First-principles data

According to PBE, WMo2S6 (P3m1) (remark: doubtful: it includes the strain energy of another functional's geometry) has a formation enthalpy of -0.88 eV atom⁻¹.
According to MACE-MPA-0 (machine-learned potential), barium tantalum tin oxide (Ba2TaSnO6) (P4/mmm, No. 123) has a G_VRH of 71.52 GPa, a VRH-averaged elastic modulus E of 173.1 GPa, an elastic constant C11 of 222.8 GPa, an elastic constant C12 of 56.97 GPa, an elastic constant C13 of 46.63 GPa and an elastic constant C33 of 161.2 GPa.